hydroxylated monoclinic HfO2(001), with 7.6 bridging OH per nm², after adsorbing 5.7 HF per nm², 1.05 nm² cell by r2SCAN+rVV10 (remark: a rebuilt layer, which a real surface needn't reach; from a provisional projection) -> mean ICOHP per F-Hf bond, added F with 1 Hf neighbors -5.04 eV, mean ICOBI per F–Hf bond, added F with 1 Hf neighbors 0.54